Calculated properties

Compound, Symmetry, System, Functional, Remark, Result
a-GaZnO (Ga:Zn = 1:1), -, "O atom (bonded to 2 Ga; 3.88 Å from the defect) at interstitial H (charge +1; as a hydroxyl; nearest metals Ga at 2.4 Å, Ga at 2.5 Å, Zn at 2.8 Å, Zn at 2.8 Å and Ga at 3.0 Å)", LAK on r²SCAN geometries, such values missed their lab check; a learned potential made the glass, ¹⁷O quadrupolar coupling constant C_Q -5.21 MHz
"antipolar orthorhombic (Pbca) Hf0.5Zr0.5O2 doped with 3.12 cat.% Sr, charge-compensated by oxygen vacancies on 1.56% of the O sites", -, "clamped to the polar phase's (001) plane at -2% biaxial strain, in its own lowest orientation, one quasi-random Zr16Hf15SrO63 cell", HSE06 on r²SCAN+rVV10 geometries, not checked against measurements, theoretical band gap (counting any defect levels) 5.59 eV
Ti2CN, I41/amd, "cadmium interstitial (Cd_i), an ordered alloy", PBEsol on r²SCAN geometries, not checked against measurements; it pushes an atom of N off its site, solution energy of Cd relative to bulk Cd 11.58 eV
a-GaZnO (Ga:Zn = 5:1), -, "O atom (bonded to 3 Ga; 1.63 Å from the defect) at an O vacancy holding two H (charge +2; as one H on metal and a hydroxyl; the missing O was bonded to 3 Ga; nearest metals Ga at 1.6 Å, Ga at 2.6 Å, Ga at 3.0 Å, Ga at 3.3 Å and Ga at 3.3 Å)", LAK on r²SCAN geometries, such values missed their lab check; a learned potential made the glass, ¹⁷O quadrupolar coupling constant C_Q 3.11 MHz
amorphous In-Zn oxide (In:Zn = 5:1), -, "O atom (bonded to 3 In and 1 Zn; 2.59 Å from the defect) at an O vacancy holding one H (charge +1; as H on metal; the missing O was bonded to 2 In and 1 Zn; nearest metals Zn at 1.9 Å, In at 2.2 Å, In at 2.6 Å, Zn at 2.7 Å and In at 3.3 Å)", r²SCAN, "such values missed their lab check; a learned potential made the glass; includes a lasting rearrangement of the glass; the sign means little, as η is near 1", ¹⁷O quadrupolar coupling constant C_Q 0.63 MHz; quadrupolar asymmetry parameter η_Q 0.95
Pd at the Σ13 (510)[001] STGB in fcc Cu, -, one solute atom per 0.98 nm², RPBE, only its sign in r2SCAN was checked against measurements, "Rice-Wang ΔW_sep per solute, no solute migration to a better surface site after cleavage (< 0 embrittling) 0.32 eV"
Al(C2H5)Cl2* on Al/Ru-terminated RuAl(110), -, -, optB88-vdW//rev-vdW-DF2, the same calculation in rev-vdW-DF2 missed its lab check on binding energies, "harmonic-oscillator adsorption free energy at 10 Pa, 200 °C -0.96 eV; harmonic-oscillator adsorption free energy at 10 Pa, 300 °C -0.68 eV; harmonic-oscillator adsorption free energy at 10 Pa, 400 °C -0.40 eV"
amorphous In-Ga-Zn oxide (In:Ga:Zn = 5:1:3), -, "In atom (bonded to 5 O at 2.11 to 2.23 Å), defect-free, quenched sample 6", r²SCAN, "such values missed their lab check, which had only other elements; a learned potential made the glass; the sign means little, as η is near 1", C_Q(¹¹⁵In) 169 MHz; quadrupolar asymmetry parameter η_Q 0.96
h-BN, -, "nitrogen-boron pair (N_B–B_N), at the measured lattice, charge +1, spin 1/2, about Cs symmetry, nucleus: B with 3 N at 1.39 to 1.55 Å, 2.45 Å from the atom with the most spin", HSE06, in a test radical the isotropic part was over 25% off the all-electron value, A(¹¹B) principal value (smallest in magnitude) -6.74 MHz; intermediate-magnitude principal value of A(¹¹B) -9.35 MHz; largest-magnitude principal value of the ¹¹B hyperfine tensor -12.2 MHz; core spin-polarisation contribution to the ¹¹B Fermi contact term -0.24 MHz
monoclinic P21/c HfO2 co-doped with Y (6.25%) and W (3.12%) on the cation sublattice, -, "stress-free, one quasi-random Hf29Y2WO64 cell", r²SCAN+rVV10, -, average Z*_Born(Y) 3.95 e; average Z*_Born(Hf) 5.16 e; average Z*_Born(W) 6.59 e; average Z*_Born(O) -2.56 e
Pd2Si, P-62m, "Fe2P-type structure, in shear on (01-10) along [0001], other stresses relaxed", r²SCAN, -, linear-elastic shear modulus 104 GPa
HfO2, -, "PKA on the O sublattice, monoclinic baddeleyite structure, axes a < b < c, β = 99°, bonded to 3 Hf, 192-atom cell at 0 K, kicked along [1 -0.98 0.34], 17° from pointing at a bonded neighbour, on a line that passes 0.6 Å from the Hf atom 2.0 Å ahead", r²SCAN molecular dynamics, the pseudopotentials are a few % off in the closest collision, peak kinetic energy of the most energetic secondary recoil for a primary recoil of 39.1 eV 6.9 eV; peak kinetic energy of the most energetic secondary recoil for a primary recoil of 42.8 eV 7.6 eV
BaF2(111), -, "reaction Ba* + 2 F* + HCOOH(g) → Ba vacancy + BaF(HCOO)(g) + HF(g) at a top Ba atom (originally bonded to 7 F), 1.48 nm² cell", r²SCAN+rVV10, this method missed its lab check on which materials etch, energy change of the overall reaction per etched atom 5.72 eV
TaSi2, P6222, "Be in solid solution, rich limits set by the pure elements or spontaneous vacancies, ignoring other compounds", PBEsol on r²SCAN geometries, the same calculation in r2SCAN missed its lab check, "activation energy for Si-vacancy-mediated diffusion at equilibrium under Ta-rich conditions, referenced to the most stable site 2.43 eV; equilibrium activation energy Q for diffusion via Si vacancies in the Si-rich limit, measured from its lowest-energy site 3.30 eV"
zinc-blende SiGe, -, "manganese dopant on a silicon site (Mn_Si), an ordered alloy, charge -2, spin 5/2, about Td symmetry, nucleus: Mn with 4 Ge at 2.46 Å, part of the defect and with the most spin", HSE06, not checked against measurements, manganese-55 quadrupolar coupling constant 0.00 MHz
AlGaSb2, P-4m2, "bismuth dopant on a gallium site (Bi_Ga), an ordered alloy, with the pure elements as reservoirs", HSE06, not checked against measurements, formation energy ΔE_f with the Fermi level at the center of the bandgap 1.85 eV; equilibrium charge state for a mid-gap Fermi level 0.00 e; formation energy at the VBM for charge state +2 1.26 eV; formation energy at the VBM for charge state +1 1.36 eV; formation energy at the VBM for charge state 0 1.85 eV
6-fold site of α-AlF3(01-12), -, "ligand transfer F* + NbCl5 → Cl* + NbFCl4, which hands Cl to a top Al atom (originally bonded to 6 F), 1.92 nm² cell", ωB97M-V//r²SCAN+rVV10, not checked against measurements, "relative energy of the most stable bound configuration found, referenced to the separated reactants -2.11 eV; E(separated products) − E(most strongly bound state found) 2.14 eV"
ZrSiO4, I41/amd, "vacancy-nitrogen pair (v_O–N_O), charge 0, spin 1/2, about Cs symmetry, nucleus: Zr with 7 O at 2.06 to 2.24 Å, 3.76 Å from the atom with the most spin", PBEsol on HSE06 geometries, this charge is never the stable one, e²qQ/h (⁹¹Zr) -48.4 MHz; Voronoi spin population of the atom 0.129 electrons
polar o-phase (Pca21) ZrO2 containing uncompensated O vacancies at a site concentration of 1.56%, -, "(001) film at 0% biaxial strain, Zr32O63 cell, lowest unconstrained path found for polarization reversal in 32 formula units", r²SCAN+rVV10, not checked against measurements; a path that begins at a vacancy wasn't tried, ferroelectric switching energy barrier 33.8 meV per formula unit
"hydroxylated monoclinic ZrO2(-111), with 4.5 bridging OH per nm²", -, "surface Zr atom (bonded to 6 O, and to S of the adsorbate; 1.6 Å below the adsorbate-free surface's top heavy atom) beside intact adsorbed HexSH, coverage 0.75 per nm²", r²SCAN ΔSCF on r²SCAN+rVV10 geometries, "its lab check passed, but had no case like this; its calibration, in a metal, may not carry over; at best metastable, as a reacted form is lower; less sure for a transition metal in a compound", "Zr 3d5/2 BE (vs. E_vac of the adsorbate-free surface, one-point calibration to experiment) 185.82 eV"
a-InGaO (In:Ga = 1:5), -, "Ga atom (bonded to 4 O at 1.78 to 1.95 Å), defect-free, quenched sample 6", r²SCAN, such values missed their lab check; a learned potential made the glass, ⁷¹Ga quadrupole coupling C_Q (eQV_zz/h) 21.2 MHz; quadrupolar asymmetry parameter η_Q 0.82
wurtzite GaN doped with Ca on 18.8% of cation sites and charge-compensated by vacancies on 6.25% of the N sites, -, "stress-free, one quasi-random Ga39Ca9N45 cell", HSE06, this method missed its lab check, theoretical band gap (counting any defect levels) 1.47 eV
formation of OOH* and H* from H2O2* on the Mo(110) slab with EtCp preadsorbed at a surface density of 2.3 nm⁻², -, 1.75 nm² cell, harmonic transition-state theory on rev-vdW-DF2, "this method missed its lab check on clean surfaces' barriers; any barrier to entering the layer is left out; only an estimate, as no saddle converged; may be too fast, as any rise to the separated fragments isn't counted", "log10(reaction probability per collision from the gas) at 300 °C, site blocking by the layer ignored 0.0"
the aqueous cleavage of the Si-O bond of SiF3-OSi(OH)3 (a cluster model of SiO2) by OH⁻, -, "1 further explicit water, etchant at 1 mol/L, associative path", B3LYP-D4/C-PCM, this method missed its lab check; with so few waters the barrier may be far off, rise in G at 25 °C evaluated between the same two points as the ωB97M-V barrier 99.9 kJ mol⁻¹